Computed values

At the B2GP-PLYP-D3(BJ)//ωB97X-D3(BJ) level, the gas-phase dissociative ionization e⁻ + ZnMe(SH) → ZnMe⁺ + SH + 2 e⁻ (remark: not checked against measurements) shows an E_th (thermochemical, 0 K) of 10.88 eV.